DFT results

When the (110) surface plane of tetragonal Zr4MnRh3 (P4/mmm) (9.1 Å thick) is calculated with r2SCAN+rVV10 (remark: doubtful), the density of states within about 0.2 eV of the Fermi level is 0.582 states/eV per atom.

When the (010) surface of WSi2C3 (Imm2) (19.1 Å film) is calculated with BLYP, the density of states within about 0.2 eV of the Fermi level is 0.311 states/eV per atom.

When the (101) surface plane of tetragonal VMn5Ga4 (P4/mmm) (11.1 Å thick) is calculated with DFT (PBEsol) (remark: doubtful), the density of states within about 0.2 eV of the Fermi level is 0.719 states/eV per atom, the spin polarisation near the Fermi level is -42.51 % and the largest spin moment on one atom is 3.559 μB.

When the (111) surface plane of cubic In3Sn (Pm-3m) (10.8 Å thick) is calculated with r2SCAN+SOC (remark: doubtful), the density of states within about 0.2 eV of the Fermi level is 0.503 states/eV per atom.